| Compound | Symmetry | Case | Theory | Remark | Result |
|---|---|---|---|---|---|
| CH3NCH2/ScSi(010) (Sc/Si-terminated, axis convention c < a < b) | - | - | detailed balance with unit sticking on RPBE//rev-vdW-DF2 | the same calculation in rev-vdW-DF2 missed its lab check on binding energies; the program warned about an electronic state | log10 of the desorption rate constant in s⁻¹ (200 °C) 5.5; log10 of the desorption rate constant in s⁻¹ (300 °C) 7.5; log10 of the desorption rate constant in s⁻¹ (400 °C) 8.8 |
| pre-reaction complex of the gas-phase reaction WCl5 + SiH(NH2)3 → WHCl4 + SiCl(NH2)3 | - | doublet; second reactant: a molecular model of a hydride on nitride; surface modeled: silicon nitride | ωB97X-D3(BJ) | - | entropy at 298 K and 1 bar relative to the separated reactants -176.0 J/(mol K); W-N distance (additional bond between the two reactants) 2.25 Å; W-N Mayer bond order (additional bond between the two reactants) 0.51; total Hirshfeld charge on the first reactant's atoms -0.23 e; net spin population on the first reactant's atoms 0.98 |
| adsorbed CH3C(CH3)NC(CH3)NC(CH2)CH2 on Cu(111) | - | - | rev-vdW-DF2 | - | shortest bond from adsorbate C to surface Cu 2.09 Å; shortest bond from adsorbate N to surface Cu 2.01 Å; longest C-C bond length within the adsorbate 1.51 Å; longest C-N bond length within the adsorbate 1.43 Å |
| BH3 adsorbed on the Ru(0001) surface with 2.5 preadsorbed acetylacetonate ligands per nm² | - | 1.59 nm² cell, acac: acetylacetonate | rev-vdW-DF2 | this method missed its lab check on clean surfaces; the clean surface's cell may differ in width | change in adsorption energy from the clean surface (positive if weaker) 0.07 eV |
| amorphous InGaZnO4 (cooled at 270 K/ps) | - | Zn atom (bonded to 4 O at 1.89 to 2.12 Å), defect-free, quenched sample 4 | HSE06 on r2SCAN geometries | such values missed their lab check; a learned potential made the glass | quadrupole coupling C_Q of ⁶⁷Zn 27.5 MHz |
| Sr-substituted polar orthorhombic ZrO2 with Sr on 3.12% of cation sites and 1.56% of the O sites vacant to compensate it | - | (001) film under -1% biaxial strain, one quasirandom Zr31SrO63 supercell, lowest of the unconstrained polarization-reversal paths found, 32 f.u. reversed | DFT (LDA) | not checked against measurements | switching barrier 29.9 meV per formula unit |
| RuCl3(ads) on RuAl(100) with Al termination | - | - | rev-vdW-DF2 | this method missed its lab check on binding energies; a bond is so stretched that an adsorbate may be little more than its pieces; some starts fell apart, so it may be short-lived | harmonic free energy of adsorption at 10 Pa (200 °C) -4.49 eV; harmonic free energy of adsorption at 10 Pa (300 °C) -4.20 eV; harmonic free energy of adsorption at 10 Pa (400 °C) -3.92 eV |
| V2N (divanadium nitride) | #162 | vacancy-assisted Co migration, V-site substitutional–vacancy pair, vacancy also on the V site | DFT-r2SCAN | - | Bader charge of Co (in the lowest state) 0.21 e; magnetic moment of Co (in the lowest state) 1.16 μB; relaxation volume (in the lowest state) -4.4 Å³; shortest Co-N distance (in the lowest state) 1.90 Å |
| bare Mo(110) | - | reaction MoO2Cl2 → MoO2Cl* + Cl* at a full inhibitor layer of N,N-dimethylaniline (bound by PhNMe2 → C8H10N* + ½ H2; 2.0 per nm²), less one molecule per cell,, 1.54 nm² cell, gas at 10 Pa | transition-state theory on optB88-vdW//r2SCAN+rVV10 | not checked against measurements; a lower path may exist; from a constrained structure, not a true saddle; its electronic state is in doubt; the top may be a constrained point on the way into the layer; with estimated vibrations | log10 of the net rate per site in s⁻¹, ignoring competing reactions (250 °C) -19.1; log10 of the net rate per site in s⁻¹, ignoring competing reactions (400 °C) -11.8; log10 of the net rate per site in s⁻¹, ignoring competing reactions (550 °C) -7.1 |
| bare Rh(111) slab | - | N atom (in C6H18N3Si; bonded to 2 C and Si, and to Rh of the surface; one of 2 alike) of reacted SiH(NMe2)3 (split into C6H18N3Si (on Rh) and H (on Rh)), coverage 1.01 × 10¹⁴ cm⁻² | r2SCAN ΔSCF on r2SCAN+rVV10 geometries | not checked against measurements; other products may be lower | core-level N 1s binding-energy shift (relative to N bonded to 2 C and Si in gaseous SiH(NMe2)3, after adding the adsorbate-free surface's work function) 0.36 eV; initial-state part of the N 1s shift (relative to N bonded to 2 C and Si in gaseous SiH(NMe2)3, after adding the adsorbate-free surface's work function) 3.12 eV; final-state (screening) part of the N 1s shift (relative to N bonded to 2 C and Si in gaseous SiH(NMe2)3, after adding the adsorbate-free surface's work function) -2.76 eV |
| gas-phase dissociation SnH2(py)⁻ → SnH2⁻ + pyridine | - | py: pyridine | ωB97M-V//ωB97X-D3(BJ) | not checked against measurements | dissociation energy at 0 K 0.38 eV |
| O vacancy with 2 added F atoms near the amorphous HfO2/amorphous InGa3Zn2O8 interface | - | 2.0 Å deep in a-HfO2, measured from interface 1 | TASK | one site in one model; a metastable level in HSE06; the glass itself may hold the carrier; includes a wider rearrangement of the stack; the same calculation in HSE06 missed its lab check | transition level above valence band of amorphous InGa3Zn2O8 (+2/+1) 0.79 eV |
| Rh(CH2CHCH2)3/Al(CH3)2Cl/H2 thermal ALD of RhAl (dosed in that order) on Al/Rh-terminated RhAl(110) | - | doses: 10 Pa for 2 s then 100 Pa for 10 s then 100 Pa for 10 s, with 5 s purges | a mean-field microkinetic model on r2SCAN+rVV10//rev-vdW-DF2 (worse than guessing on published processes) | this model missed its lab check; the model has no sink for the precursor's carbon, so any that stays limits growth; self-limited growth | net Al growth per cycle (200 °C) 1.9 atoms/nm²; net Rh growth per cycle (200 °C) 1.9 atoms/nm²; net Al growth per cycle (300 °C) 1.5 atoms/nm²; net Rh growth per cycle (300 °C) 1.5 atoms/nm²; net Al growth per cycle (400 °C) 1.4 atoms/nm²; net Rh growth per cycle (400 °C) 1.3 atoms/nm² |
| MoSi2 (molybdenum disilicide) | #139 | vacancy-assisted Na migration, Si-site substitutional–vacancy pair, vacancy also on the Si site | RPBE on r2SCAN geometries | not checked against measurements; activation energies built on it missed their lab check | migration barrier (within the (001) plane) 0.98 eV; upper bound on the migration barrier (in all three dimensions) 1.73 eV; top of the highest hop in which the guest moves (above the lowest guest-vacancy pair) 0.21 eV |
| LaF3(0001) surface | - | reaction La(OH)* + 2 F* → La vacancy + LaF2(OH)(g) at a top La atom (originally bonded to 9 F), surface unit cell of 1.33 nm² | ωB97M-V//r2SCAN+rVV10 | not checked against measurements | desorption energy of the etch product 6.62 eV |
| regular Si-O bond near the interface of SiO2 on Si(001) | - | 0.7 Å into the amorphous SiO2 from interface 1, total charge 0, reaction: among the atoms of Si-O + H2, a step that breaks H-H and forms Si-H and O-H | DFT-HSE06 | one path at one site in one model; not checked against measurements | reaction energy (final less initial state) 1.59 eV |